Simulation summary

Crystal & Symmetry & System & Functional & Remark & Result & measured \\
\hline
Pd$_2$AuAgSn$_4$ & P$\bar{3}$m1 & - & DFT-HSE06 & - & volume per atom 21.4 Å³ per atom & - \\
Bi$_2$AlS$_4$I & C2/m & -2% (001) biaxial strain & DFT-PBEsol & - & calculated direct band gap 1.311 eV & - \\
Y2ErZn6Al6 & Fmmm & - & DFT-PBEsol & - & ΔH$_f$ -0.42 eV per atom & - \\
In4GaScAs6 & Pmm2 & - & PET-OMAD-S (machine-learned potential) & - & ΔH$_f$ -0.30 eV per atom & - \\
Mg2Cd2ZnS5 & R3m & - & MACE-MPA-0 (machine-learned potential) & without LO-TO splitting & highest Γ-point phonon frequency 342 cm^-1 & - \\
CdF2 & Pnma & +3% biaxial strain in the (010) plane, other dimensions held & DFT-PBEsol & - & m$_e$* 0.33 m_0 & unstrained CdF2 (Fm-3m): electron mass 0.4 m_e \\
Al7PAs2Sb4 & R3m & - & DFT-HSE06 & - & volume per atom 26.1 Å³ per atom & - \\
MgPb$_2$SnTe$_4$ & P2/m & - & MACE-MPA-0 (machine-learned potential) & - & bulk elastic modulus 39 GPa & - \\
Fr$_2$NaLiTe$_2$ & P$\bar{4}$m2 & - & DFT-r2SCAN & - & m$_e$* 0.22 m_0 & - \\
Sc2Ir3Sn2 & R3m & - & optB88-vdW & doubtful: it includes the strain energy of another functional's geometry & ΔH$_f$ -0.63 eV per atom & - \\
In$_4$Al$_2$NSb$_5$ & Pm & - & DFT-PBEsol & - & ΔH$_f$ 0.05 eV per atom & - \\
C$_{14}$H$_{12}$N$_2$O$_4$ & P$\bar{1}$ & - & rVV10 & doubtful & m$_e$* 3.39 m_0 & - \\
sudovikovite (PtSe$_2$) & - & +2.25% (0001) biaxial strain & r2SCAN+D3(BJ) & - & lattice parameter a 3.817 Å; lattice parameter c 4.954 Å; volumetric mass density 9.378 g/cc; avg. NN distance r$_{NN}$ 2.534 Å; shortest Se nearest-neighbour distance 2.534 Å; distance from selenium to the furthest atom in its first coordination sphere 2.534 Å & unstrained PtSe2 (P-3m1): density 9.53 g/cm³; unstrained PtSe2 (trigonal, C6, P-3m1): a = 3.724, c = 5.062 Å \\
HfZrS$_2$Se$_2$ & P2/m & - & vdW-DF2 & - & ΔH$_f$ -1.57 eV per atom & - \\
Ba2Y2S5 & Ima2 & - & DFT-r2SCAN & - & reciprocal of the direction-averaged inverse hole effective mass 0.551 m_0 & - \\
Ba$_2$IrCuGa$_4$ & Amm2 & at the lattice parameters of Ba$_2$IrCuAl$_4$ & DFT-PBEsol & - & DOS near E$_F$ (about ±0.2 eV) 0.584 states/eV per atom & - \\